First-principles data

At the DFT-PBE level, Y4NiSn8 (space group Pmm2, no. 25) shows a volume of 25.2 Å^3/atom.
At the DFT-PBE level, NiPt (space group Pm-3m) shows a D(E) averaged from about 0.2 eV below to about 0.2 eV above E_F of 1.672 states/eV per atom and an average electron speed at the Fermi level of 3.233 10⁵ m/s.